DFT results

amorphous GeO2, reaction Ge-O + H2O → Ge-OH + H-O of one molecule with one Ge-O bond, at one 1.75 Å bond picked as typical, with the attacked Ge bonded to 4 O, and the leaving O to 2 Ge at an angle of 122° to the bond, in the product by r²SCAN+rVV10 (remark: a learned potential made the glass; the attacked bond doesn't fully break) -> Bader charge of the attacked Ge 2.54 e, Bader charge of the leaving O -1.28 e, Bader charge of the molecule's O -1.29 e, Bader charge of the transferred H 0.66 e
GeS₂ in the amorphous state, reaction Ge-S + HF → Ge-F + H-S of one molecule with one Ge-S bond, at a representative 2.26 Å Ge–S bond, attacked Ge coordinated by 4 S, leaving S by 2 Ge, Ge–S–Ge angle 82°, before adsorption of the molecule by r²SCAN+rVV10 (remark: a learned potential made the glass) -> Bader charge of the attacked Ge 1.39 e, Bader charge of the leaving S -0.71 e